Calculated properties

formula, space group, case, theory, remark, result
cubic bismuth lead oxide (Bi₂Pb₂O₇), "Fd3̄m, No. 227", -, TM, -, orientationally averaged effective hole mass (harmonic average) 4.035 mₑ
NiAg2Cu2Ir2, P1, Cm order with 82% unlike pairs, EV93, -, average DOS within approximately ±0.4 eV of the Fermi level 1.138 states/eV per atom
cubic copper aluminate, "Fd3̄m, No. 227", +0.5% strain applied along the [111] axis, HSE06, "doubtful: the run may have ended in a false, metastable or unconverged electronic or spin state", computed E_gap 0.00 eV
monoclinic Ni-Zn compound Ni₇Zn₃, "C2/m, No. 12", nonmagnetic calculation, LDA, doubtful: it includes the strain energy of another functional's geometry, energy with respect to the ferromagnetically initialized state 1.39 meV per Ni atom